Simulation summary

Q: What does r2SCAN+SOC + Boltzmann transport with a constant relaxation time give for hexagonal YPdAl [P-62m] (r2SCAN structure) (remark: the same calculation in r2SCAN missed its lab check on Hall coefficients for a constant mean free path; may not be converged; so anisotropic that a polycrystal's value can lie far from the mean)?
A: The ordinary Hall coefficient R<sub>0</sub> at 295 K in a weak field parallel to a (negative for electron-like carriers) is 2.27 ×10⁻¹⁰ m³/C, the low-field ordinary Hall coefficient R<sub>H</sub> at 295 K for B ∥ c is 0.625 ×10⁻¹⁰ m³/C and the ordinary R<sub>H</sub> at 295 K (low-field limit, directional average, negative if electron-like) is 1.72 ×10⁻¹⁰ m³/C.

Task: estimate the LAK + Boltzmann transport with a constant mean free path result for Sr3Ag2 [R-3] (r2SCAN structure) (remark: the same calculation in r2SCAN missed its lab check).
Answer: ordinary Hall coefficient R<sub>0</sub> at 295 K in a weak field parallel to a (negative for electron-like carriers) -1.59 ×10⁻¹⁰ m³/C, low-field ordinary Hall coefficient R<sub>H</sub> at 295 K for B ∥ c -2.42 ×10⁻¹⁰ m³/C and ordinary R<sub>H</sub> at 295 K (low-field limit, directional average, negative if electron-like) -1.87 ×10⁻¹⁰ m³/C

Q: What does PBEsol + Boltzmann transport with a constant relaxation time give for PtTaTe<sub>5</sub> [Cmcm] (r²SCAN geometry, a < b < c setting) (remark: the same calculation in r2SCAN missed its lab check on Hall coefficients for a constant mean free path; without dispersion, so weakly bound layers or chains may lie too far apart; so anisotropic that a polycrystal's value can lie far from the mean)?
A: The ordinary Hall coefficient R<sub>0</sub> at 295 K in a weak field parallel to a (negative for electron-like carriers) is 0.865 ×10⁻¹⁰ m³/C, the 295 K ordinary Hall coeff. (low field, B along b, − for electrons, + for holes) is 5.81 ×10⁻¹⁰ m³/C, the low-field ordinary Hall coefficient R<sub>H</sub> at 295 K for B ∥ c is 2.44 ×10⁻¹⁰ m³/C and the ordinary R<sub>H</sub> at 295 K (low-field limit, directional average, negative if electron-like) is 3.04 ×10⁻¹⁰ m³/C.

Q: What does r2SCAN + Boltzmann transport with a constant relaxation time give for Sn<sub>3</sub>NiSr [I4mm] (r2SCAN-optimized geometry) (remark: this method missed its lab check on Hall coefficients for a constant mean free path; a component's sign depends on the scattering that is assumed)?
A: The ordinary Hall coefficient R<sub>0</sub> at 295 K in a weak field parallel to a (negative for electron-like carriers) is 4.59 ×10⁻¹⁰ m³/C, the low-field ordinary Hall coefficient R<sub>H</sub> at 295 K for B ∥ c is 4.61 ×10⁻¹⁰ m³/C and the ordinary R<sub>H</sub> at 295 K (low-field limit, directional average, negative if electron-like) is 4.60 ×10⁻¹⁰ m³/C.

Q: What does r2SCAN+SOC + Boltzmann transport with a constant mean free path give for Cu3Au-type InMg<sub>3</sub> (r2SCAN-optimized geometry) (remark: the same calculation in r2SCAN missed its lab check; the mean Hall coefficient's sign depends on the scattering that is assumed)?
A: The low-field Hall coefficient R<sub>0</sub> at T = 295 K is 0.037 ×10⁻¹⁰ m³/C.

Q: What does r2SCAN + Boltzmann transport with electron-phonon scattering give for ZrAl3-type InPd<sub>3</sub> [I4/mmm] (remark: this method missed its lab check on Hall coefficients for a constant mean free path)?
A: The ordinary Hall coefficient R<sub>0</sub> at 295 K in a weak field parallel to a (negative for electron-like carriers) is 8.60 ×10⁻¹⁰ m³/C, the low-field ordinary Hall coefficient R<sub>H</sub> at 295 K for B ∥ c is 0.747 ×10⁻¹⁰ m³/C, the ordinary R<sub>H</sub> at 295 K (low-field limit, directional average, negative if electron-like) is 5.99 ×10⁻¹⁰ m³/C and the phonon-limited Hall mobility at 295 K from direction-averaged transport coefficients is 69 cm²/(V s).

Task: estimate the LAK + Boltzmann transport with a constant relaxation time result for fcc Ir [Fm-3m] (r2SCAN structure) (remark: the same calculation in r2SCAN missed its lab check on Hall coefficients for a constant mean free path; the mean Hall coefficient's sign depends on the scattering that is assumed).
Answer: low-field Hall coefficient R<sub>0</sub> at T = 295 K 0.341 ×10⁻¹⁰ m³/C

Task: estimate the r2SCAN + Boltzmann transport with a constant relaxation time result for GaTa4Se8 [F-43m] (r2SCAN structure) (remark: this method missed its lab check on Hall coefficients for a constant mean free path).
Answer: low-field Hall coefficient R<sub>0</sub> at T = 295 K -19.9 ×10⁻¹⁰ m³/C

Task: estimate the HSE06 + Boltzmann transport with a constant mean free path result for V<sub>2</sub>La<sub>3</sub>N<sub>6</sub> [I4/mmm] (r2SCAN-optimized geometry) (remark: the same calculation in r2SCAN missed its lab check; so anisotropic that a polycrystal's value can lie far from the mean; numerically unsure, as it hardly conducts in one direction).
Answer: ordinary Hall coefficient R<sub>0</sub> at 295 K in a weak field parallel to a (negative for electron-like carriers) -6.59 ×10⁻¹⁰ m³/C, low-field ordinary Hall coefficient R<sub>H</sub> at 295 K for B ∥ c -9.67 ×10⁻¹⁰ m³/C and ordinary R<sub>H</sub> at 295 K (low-field limit, directional average, negative if electron-like) -7.61 ×10⁻¹⁰ m³/C

Task: estimate the PBEsol + Boltzmann transport with a constant mean free path result for Mg5In2 [Ibam] (r2SCAN structure, axes c < a < b) (remark: the same calculation in r2SCAN missed its lab check).
Answer: ordinary Hall coefficient R<sub>0</sub> at 295 K in a weak field parallel to a (negative for electron-like carriers) -1.51 ×10⁻¹⁰ m³/C, 295 K ordinary Hall coeff. (low field, B along b, − for electrons, + for holes) -0.390 ×10⁻¹⁰ m³/C, low-field ordinary Hall coefficient R<sub>H</sub> at 295 K for B ∥ c 0.253 ×10⁻¹⁰ m³/C and ordinary R<sub>H</sub> at 295 K (low-field limit, directional average, negative if electron-like) -0.549 ×10⁻¹⁰ m³/C

Q: What does LAK + Boltzmann transport with a constant relaxation time give for Mg<sub>17</sub>Ba<sub>2</sub> [R-3m] (r2SCAN-optimized geometry) (remark: the same calculation in r2SCAN missed its lab check on Hall coefficients for a constant mean free path)?
A: The ordinary Hall coefficient R<sub>0</sub> at 295 K in a weak field parallel to a (negative for electron-like carriers) is 1.64 ×10⁻¹⁰ m³/C, the low-field ordinary Hall coefficient R<sub>H</sub> at 295 K for B ∥ c is 4.92 ×10⁻¹⁰ m³/C and the ordinary R<sub>H</sub> at 295 K (low-field limit, directional average, negative if electron-like) is 2.73 ×10⁻¹⁰ m³/C.

Q: What does PBEsol + Boltzmann transport with a constant relaxation time give for rock-salt YSe [Fm-3m] (r2SCAN structure) (remark: the same calculation in r2SCAN missed its lab check on Hall coefficients for a constant mean free path; the lattice has imaginary phonons at 295 K in one or more functionals)?
A: The low-field Hall coefficient R<sub>0</sub> at T = 295 K is -2.29 ×10⁻¹⁰ m³/C.